Calculated properties

Ni(111) with adsorbed SiHCl$_{2}$ / rev-vdW-DF2 (remark: some starts fell apart, so it may be short-lived) / d$_{min}$(Cl–Ni), adsorbate Cl to surface Ni 2.42 Å / d$_{min}$(Si–Ni), adsorbate Si to surface Ni 2.19 Å / length of the Cl–Si bond in the adsorbed state 2.19 Å / length of the Si–H bond in the adsorbed state 1.49 Å